Calculated properties

Na2HfO3 (P63/mcm) by GGA-PBE => calculated density 5.68 g cm⁻³, decomposition energy (negative if stable) 164 meV atom⁻¹, cohesive energy (E<sub>coh</sub>) 5.41 eV per atom
CaPdH2 (P4/mmm) by GGA-PBE => calculated density 5.03 g cm⁻³, decomposition energy (negative if stable) 3 meV atom⁻¹, cohesive energy (E<sub>coh</sub>) 3.09 eV per atom, total DOS at the Fermi energy 0.26 per eV per atom
monoclinic Ge1 K3 Li1 O4 (C2) by GGA-PBE => calculated density 2.76 g cm⁻³, decomposition energy (negative if stable) -5 meV atom⁻¹, cohesive energy (E<sub>coh</sub>) 4.01 eV per atom
LaCo3B2 (Cmcm) by r²SCAN => calculated density 7.26 g cm⁻³, decomposition energy (negative if stable) 81 meV atom⁻¹, cohesive energy (E<sub>coh</sub>) 5.37 eV per atom, total DOS at the Fermi energy 0.49 per eV per atom
tetragonal K5 Na3 S4 (I-42m) by r²SCAN => calculated density 1.84 g cm⁻³, decomposition energy (negative if stable) 54 meV atom⁻¹, cohesive energy (E<sub>coh</sub>) 2.84 eV per atom
rhombohedral Cd1 Hf1 S3 (R-3) by r²SCAN+rVV10 => calculated density 5.91 g cm⁻³, decomposition energy (negative if stable) 37 meV atom⁻¹, cohesive energy (E<sub>coh</sub>) 4.81 eV per atom
RbSb (P3121) by r²SCAN+rVV10 => calculated density 3.92 g cm⁻³, decomposition energy (negative if stable) 74 meV atom⁻¹, cohesive energy (E<sub>coh</sub>) 2.31 eV per atom [experiment: RbSb (phase not stated): density = 4.08 g/cm³ (X-ray)]
orthorhombic F4 Fe1 Na2 (Pbam) by r²SCAN+U => calculated density 3.43 g cm⁻³, decomposition energy (negative if stable) -11 meV atom⁻¹
Co4Pt (Pnma) by GGA-PBE => calculated density 11.98 g cm⁻³, decomposition energy (negative if stable) 20 meV atom⁻¹, cohesive energy (E<sub>coh</sub>) 5.18 eV per atom, total DOS at the Fermi energy 0.85 per eV per atom
orthorhombic Rb2 S2 Sr1 (Ibam) by r²SCAN => calculated density 2.81 g cm⁻³, decomposition energy (negative if stable) 126 meV atom⁻¹, cohesive energy (E<sub>coh</sub>) 3.43 eV per atom
AgIn5Po8 (P-42m) by r²SCAN+rVV10 => calculated density 7.44 g cm⁻³, decomposition energy (negative if stable) 6 meV atom⁻¹, cohesive energy (E<sub>coh</sub>) 2.80 eV per atom, total DOS at the Fermi energy 0.01 per eV per atom
cubic H6 Ir1 Na1 Sr1 (F-43m) by r²SCAN => calculated density 4.96 g cm⁻³, decomposition energy (negative if stable) -50 meV atom⁻¹, cohesive energy (E<sub>coh</sub>) 3.32 eV per atom